Computed values

1. Mo2IrNiSi2 [F-43m], at 2 GPa: r2SCAN meta-GGA volume 15.3 Å³ per atom
2. MgAgAs-type ErNiSb: PBEsol+U+SOC largest spin moment on one atom 2.848 μB, largest orbital moment on one atom, in size 3.203 μB